DFT results

Crystal	Case	Theory	Remark	Result
a-InGaZnO$_{4}$	Ga atom (bonded to 4 O; 2.92 Å from the defect) at an O vacancy (charge +2; the missing O was bonded to 2 In and 1 Ga; nearest metals In at 2.3 Å, Ga at 2.9 Å, In at 3.0 Å, Ga at 3.7 Å and Ga at 3.8 Å)	HSE06 on r2SCAN geometries	such values missed their lab check; a learned potential made the glass	⁷¹Ga quadrupolar coupling constant C_Q 19.8 MHz
a-Ga$_{2}$O$_{3}$	Ga atom (bonded to 5 O; 3.89 Å from the defect) at an O vacancy holding one H (charge +1; as H on metal; the missing O was bonded to 3 Ga; nearest metals Ga at 1.8 Å, Ga at 1.8 Å, Ga at 2.6 Å, Ga at 3.1 Å and Ga at 3.4 Å)	r2SCAN	such values missed their lab check; a learned potential made the glass	⁷¹Ga quadrupolar coupling constant C_Q 10.6 MHz; η$_{Q}$ 0.49